WC gives a (11-20)-oriented CdCrSe2 surface (space group R3m, #160) (8.3 Å film) (remark: doubtful: it includes the strain energy of another functional's geometry) a surface energy σ of 0.37 J/m². PBE gives a (001)-oriented Ag2CuAl2 surface (space group Immm, #71) (20.4 Å film) a surface energy σ of 1.20 J/m². r2SCAN predicts that a (11-20)-oriented Rb2PdC2 surface (space group P-3m1, #164) (8.0 Å film) has a surface energy σ of 0.38 J/m². PET-OMat-S (machine-learned potential) gives a (11-20)-oriented NbTaC surface (space group P3m1, #156) (6.3 Å film) a surface energy σ of 3.10 J/m². PBE gives a (100)-oriented Na2La2Sb2O surface (space group Imm2, #44) (11.7 Å film) a surface energy σ of 0.55 J/m². PW91 predicts that a (001)-oriented GeSiO4 surface (space group P21, #4) (21.1 Å film) (remark: doubtful: it includes the strain energy of another functional's geometry) has a surface energy σ of 1.47 J/m². r2SCAN predicts that a (10-10)-oriented B4 MgS surface (3.5 Å film) has a surface energy σ of 0.50 J/m². RPBE gives the (100) surface of TiNiGeSi (space group Pmn21) (7.7 Å film) (remark: doubtful: it includes the strain energy of another functional's geometry) a surface energy σ of 0.95 J/m².